First-principles data

1. the gas-phase reaction Cu(tfac)2 → Cu(tfac) + tfac, tfac: trifluoroacetylacetonato: PBE0-D3(BJ) r_min(Cu–O), leaving ligand, reactant 1.909 Å, maximum Cu-O distance to the leaving ligand in the reactant 1.912 Å, total Wiberg-Mayer bond order to the leaving ligand 0.58, q_Bader(leaving ligand) in the reactant -0.64 e, electronic dissociation energy to unrelaxed fragments 398 kJ/mol